Computed values

When MgPbO$_2$I$_2$ in Pmm2 is calculated with LDA, the volume per atom is 23 Å^3/atom. We ran LDA on TiSiO$_4$ in P-6m2 (uniaxial strain ∥ [1-100]: +2%) and found that its volume per atom is 20 Å^3/atom. We ran PET-OMAD-S (machine-learned potential) on AuAlSTe in R3m and found that its volume per atom is 25 Å^3/atom. When NbHfO₄ in P4̄m2, #115 (-2.4% uniaxial strain along [110]) is calculated with SevenNet-l3i5 (machine-learned potential), the volume per atom is 11 Å^3/atom. We ran PET-OMat-S+D3(BJ) (machine-learned potential) on InBPAs in R3m (under an applied pressure of 7.5 GPa) and found that its volume per atom is 16 Å^3/atom. We ran MACE-MPA-0 (machine-learned potential) on Ca₂LaRuO₆ in R-3, No. 148 (remark: not the ground state) and found that its volume per atom is 14 Å^3/atom. We ran PBEsol on CuPF$_4$ in Cmmm (under an applied pressure of 12 GPa) and found that its volume per atom is 11 Å^3/atom. We ran r²SCAN on SiGe in Pmm2 and found that its volume per atom is 21 Å^3/atom. When MoReP$_2$Cl$_2$ in P-6m2 (under an applied pressure of 4 GPa) is calculated with PBE+D3(BJ), the volume per atom is 16 Å^3/atom. When CoZnSiO$_4$ in Imma ((100)-plane biaxial strain: +2%) is calculated with PET-OMat-S (machine-learned potential), the volume per atom is 10 Å^3/atom. We ran PBE on CuPt-ordered Ga2PAs in R3m (-1% uniaxial strain along [11-20]) and found that its volume per atom is 22 Å^3/atom. We ran LDA on WMo in Cmmm ((001)-plane biaxial strain: -1%) and found that its volume per atom is 15 Å^3/atom. When LuVSi$_2$ in Cmmm is calculated with PBE, the volume per atom is 17 Å^3/atom. When In$_4$GaP$_3$Sb$_2$ in R3m is calculated with WC, the volume per atom is 28 Å^3/atom. We ran PET-OMat-S (machine-learned potential) on IrCo$_2$Ni in P3m1 and found that its volume per atom is 12 Å^3/atom. We ran MACE-MPA-0 (machine-learned potential) on Hf$_2$NbO$_6$ in P-3m1 (uniaxial strain ∥ [0001]: -2.4%) and found that its volume per atom is 11 Å^3/atom.